First-principles data

tetragonal Ti5Te4 [No. 87], at p = 1.5 GPa by r²SCAN -> ΔV/V0 -2.042 %
tetragonal TaV2Nb2Si10 [No. 139], at p = 5 GPa by r²SCAN -> ΔV/V0 -2.575 %
trigonal AgNiIn2 [No. 156], at p = 12 GPa by r²SCAN -> ΔV/V0 -11.45 %
monoclinic C3H9Br2IS [No. 15], at p = 4 GPa by HSE -> ΔV/V0 -28.62 %
Ge3Bi2Se6 [R3m], at 1 GPa by r2SCAN+rVV10 -> ΔV/V0 -2.930 %
hexagonal CaIrO3 [No. 182], at p = 4 GPa by r²SCAN -> ΔV/V0 -3.294 %
tetragonal Li3SbS4 [No. 139], at p = 3 GPa by r²SCAN -> ΔV/V0 -5.417 %
monoclinic C14H8Se2 [No. 14], at p = 6 GPa by HSE06+D3 -> ΔV/V0 -22.82 %
rhombohedral Ga2S3 [No. 166], at p = 1.5 GPa by r2SCAN+D3(BJ) -> ΔV/V0 -3.361 %
rhombohedral Ca2Rh3Pt [No. 166], at p = 5 GPa by r²SCAN -> ΔV/V0 -3.229 %
Rb3MnO4 [I-42m], at 2 GPa by HSE -> ΔV/V0 -5.429 %
Zr9Pd11 [I4/m], at 4 GPa by r²SCAN -> ΔV/V0 -2.550 %
VTe2 [R3m], at 1 GPa by rev-vdW-DF2 -> ΔV/V0 -2.534 %
tetragonal Ag3Zn2F7 [No. 139], at p = 4 GPa by r²SCAN -> ΔV/V0 -4.065 %
tetragonal Hg3SeTe2 [No. 119], at p = 2 GPa by GGA-PBEsol -> ΔV/V0 -3.929 %
rhombohedral CS14 [No. 166], at p = 0.5 GPa by HSE06+D3 -> ΔV/V0 -6.800 %